At the r²SCAN level, Ag$_{2}$SiSe$_{3}$ (No. 44) shows a ΔH$_{f}$ of -0.29 eV per atom.
At the r²SCAN level, MgZn$_{5}$S$_{3}$Se$_{3}$ (No. 156) shows a ΔH$_{f}$ of -1.02 eV per atom.
According to MACE-MPA-0+D3(BJ) (machine-learned potential), Bi3SbTe4Br4 (Cm) has a ΔH$_{f}$ of -0.59 eV per atom.
According to WC, Cs$_{2}$CdSnI$_{6}$ (No. 225) has a ΔH$_{f}$ of -1.23 eV per atom.
At the HSE level, Pb$_{4}$Se$_{5}$S$_{3}$ (No. 8) shows a ΔH$_{f}$ of 0.00 eV per atom.
According to r2SCAN-L, Cs4KF5 (I4) has a ΔH$_{f}$ of -2.75 eV per atom.
According to r²SCAN, LaNiGa$_{3}$ (No. 119) has a ΔH$_{f}$ of -0.60 eV per atom.
At the r²SCAN level, Fr$_{4}$BiAsP$_{4}$ (No. 42) shows a ΔH$_{f}$ of -0.47 eV per atom.
At the GGA-PBEsol level, Lu2TeS (R3m) shows a ΔH$_{f}$ of -1.61 eV per atom.
At the r2SCAN+rVV10 level, Ta2NbVS8 (Pmm2) shows a ΔH$_{f}$ of -1.25 eV per atom.
At the r²SCAN level, Sc2Ru3Ni (R-3m) shows a ΔH$_{f}$ of -0.44 eV per atom.
According to SevenNet-0 (machine-learned potential), antiperovskite Rb$_{3}$AuO (No. 221) has a ΔH$_{f}$ of -0.71 eV per atom.
According to r²SCAN, Ga$_{5}$As$_{4}$Sb (No. 119) has a ΔH$_{f}$ of -0.39 eV per atom.
At the PET-MAD-S 1.6 (machine-learned potential) level, CsNaAg2Se2 (P-3m1) shows a ΔH$_{f}$ of -0.78 eV per atom.
According to PET-MAD-S 1.6 (machine-learned potential), CsKGaInCl$_{6}$ (No. 146) has a ΔH$_{f}$ of -1.65 eV per atom.
At the DFT-LDA level, Ca$_{2}$RuH$_{6}$ (No. 225) shows a ΔH$_{f}$ of -0.80 eV per atom.
According to optB88-vdW, Ti$_{3}$Ru$_{2}$Zn (No. 123) (remark: doubtful: it includes the strain energy of another functional's geometry) has a ΔH$_{f}$ of -0.58 eV per atom.
According to r²SCAN, Rb$_{2}$Li$_{2}$MgZnSe$_{4}$ (No. 21) has a ΔH$_{f}$ of -1.38 eV per atom.
According to HSE, Mg$_{2}$Co$_{3}$In (No. 65) (remark: doubtful) has a ΔH$_{f}$ of -0.05 eV per atom.
According to TPSS, IrPtGeSi (Pmc21) (remark: doubtful: it includes the strain energy of another functional's geometry) has a ΔH$_{f}$ of -0.57 eV per atom.
According to MACE-MPA-0 (machine-learned potential), RuCuAl (No. 63) has a ΔH$_{f}$ of -0.22 eV per atom.
At the HSE level, Al$_{3}$PAsSb (No. 20) shows a ΔH$_{f}$ of -0.52 eV per atom.
According to SevenNet-l3i5 (machine-learned potential), PbSnO$_{3}$ (No. 62) has a ΔH$_{f}$ of -1.39 eV per atom.
According to SOGGA, TiSnSe$_{4}$ (No. 17) has a ΔH$_{f}$ of -0.49 eV per atom.